DFT results

According to r2SCAN on r2SCAN+rVV10 geometries, the reaction Si-H + NH3 → Si-NH2 + H2 of one molecule with one Si-H bond in silicon-rich a-SiN:H ([H] = 13 at.%, cell composition Si₅₂N₅₆H₁₆) (at one 1.48 Å bond picked as typical, with the attacked Si bonded to H at 1.48, N at 1.75, N at 1.76 and Si at 2.25 Å, and the leaving H to 1 Si) (remark: not checked against measurements; the glass is a bond-switching model) has an energy of the molecule beside the bond before it reacts (relative to the free gas and the empty glass) of -0.11 eV.
At the r2SCAN+rVV10 level, the reaction Se-Se + CH3OH → Se-OCH3 + H-Se of one molecule with one Se-Se bond in amorphous GeSe2 (at one 2.35 Å bond picked as typical, with the attacked Se bonded to 1 Se and 1 Ge, and the leaving Se to 1 Se and 1 Ge at an angle of 97° to the bond) (remark: not checked against measurements; a learned potential made the glass; includes a lasting rearrangement of the glass) shows an energy of the molecule beside the bond before it reacts (relative to the free gas and the empty glass) of -0.44 eV.
At the PBE0-D3(BJ) on r2SCAN+rVV10 geometries level, the reaction Al-O + CH3OH → Al-OCH3 + H-O of one molecule with one Al-O bond in amorphous LaAlO3 (at one 1.75 Å bond picked as typical, with the attacked Al bonded to 4 O, and the leaving O to 2 Al and 2 La at angles of 85°, 121° and 126° to the bond) (remark: not checked against measurements; a learned potential made the glass; other bonds change too; the search is unsure in glasses with a metal) shows an energy of the molecule beside the bond before it reacts (relative to the free gas and the empty glass) of 2.20 eV.
At the r2SCAN on r2SCAN+rVV10 geometries level, the reaction Si-H + H2S → Si-SH + H2 of one molecule with one Si-H bond in a-Si:H (10% H, H₁₂Si₁₀₈ cell) (at one 1.5 Å bond picked for a low product, with the attacked Si bonded to 1 H and 3 Si, and the leaving H to 1 Si) (remark: not checked against measurements; a learned potential made the glass; other bonds change too; some cells of the glass have a lower form) shows an energy of the molecule beside the bond before it reacts (relative to the free gas and the empty glass) of 0.02 eV.
At the r2SCAN on r2SCAN+rVV10 geometries level, the reaction Si-O + CH3OH → Si-OCH3 + H-O of one molecule with one Si-O bond in Si₂N₂O (amorphous) (at one 1.64 Å bond picked as typical, with the attacked Si bonded to 1 O and 3 N, and the leaving O to 2 Si at an angle of 128° to the bond) (remark: not checked against measurements; a learned potential made the glass; other bonds change too) shows an energy of the molecule beside the bond before it reacts (relative to the free gas and the empty glass) of 0.95 eV.
According to PBE0-D3(BJ) on r2SCAN+rVV10 geometries, the reaction Ge-Se + NH3 → Ge-NH2 + H-Se of one molecule with one Ge-Se bond in amorphous GeSe (at one 2.4 Å bond picked as typical, with the attacked Ge bonded to 2 Se and 2 Ge, and the leaving Se to 2 Ge at an angle of 96° to the bond) (remark: not checked against measurements; a learned potential made the glass; other bonds change too) has an energy of the molecule beside the bond before it reacts (relative to the free gas and the empty glass) of -0.19 eV.
According to rev-vdW-DF2 on r2SCAN+rVV10 geometries, the reaction Al-O + HCl → Al-Cl + H-O of one molecule with one Al-O bond in Al₂SiO₅ (amorphous) (at one 1.92 Å bond picked for a low transition state, with the attacked Al bonded to 5 O, and the leaving O to 3 Al at angles of 124° and 127° to the bond) (remark: not checked against measurements; a learned potential made the glass; the search is unsure in glasses with a metal) has an energy of the molecule beside the bond before it reacts (relative to the free gas and the empty glass) of -0.57 eV.
According to r2SCAN on r2SCAN+rVV10 geometries, the reaction B-O + CH3OH → B-OCH3 + H-O of one molecule with one B-O bond in amorphous Si₂₈B₆P₄O₇₅ (BPSG, 3 B : 2 P : 14 Si) (at one 1.36 Å bond picked as typical, with the attacked B bonded to 3 O, and the leaving O to 1 B and 1 Si at an angle of 139° to the bond) (remark: not checked against measurements; the glass is a bond-switching model; other bonds change too) has an energy of the molecule beside the bond before it reacts (relative to the free gas and the empty glass) of -0.12 eV.
According to PBE0-D3(BJ) on r2SCAN+rVV10 geometries, the reaction P=O + H2 → P(H)-OH of one molecule with one P=O bond in PSG with a 1:8 P:Si atomic ratio (modeled as Si₃₂P₄O₇₄) (at one 1.45 Å bond picked for a low transition state, with the attacked P bonded to 4 O, and the double bond's O to 1 P) (remark: not checked against measurements; the glass is a bond-switching model) has an energy of the molecule beside the bond before it reacts (relative to the free gas and the empty glass) of 0.14 eV.
According to r2SCAN on r2SCAN+rVV10 geometries, the reaction Ge-O + HCl → Ge-Cl + H-O of one molecule with one Ge-O bond in GeO₂ (amorphous) (at one 1.74 Å bond picked as typical, with the attacked Ge bonded to 4 O, and the leaving O to 2 Ge at an angle of 127° to the bond) (remark: not checked against measurements; a learned potential made the glass) has an energy of the molecule beside the bond before it reacts (relative to the free gas and the empty glass) of -0.20 eV.
According to rev-vdW-DF2 on r2SCAN+rVV10 geometries, the reaction Si-O + NH3 → Si-NH2 + H-O of one molecule with one Si-O bond in CaMgSi₂O₆ (amorphous) (at one 1.7 Å bond picked for a low transition state, with the attacked Si bonded to 5 O, and the leaving O to 2 Si at an angle of 126° to the bond) (remark: not checked against measurements; a learned potential made the glass; other bonds change too; the search is unsure in glasses with a metal) has an energy of the molecule beside the bond before it reacts (relative to the free gas and the empty glass) of 0.68 eV.
According to PBE0-D3(BJ) on r2SCAN+rVV10 geometries, the reaction Ge-S + H2S → Ge-SH + H-S of one molecule with one Ge-S bond in GeS₂ (amorphous) (at one 2.15 Å bond picked for a low transition state, with the attacked Ge bonded to 3 S, and the leaving S to 2 Ge at an angle of 105° to the bond) (remark: not checked against measurements; a learned potential made the glass) has an energy of the molecule beside the bond before it reacts (relative to the free gas and the empty glass) of -1.22 eV.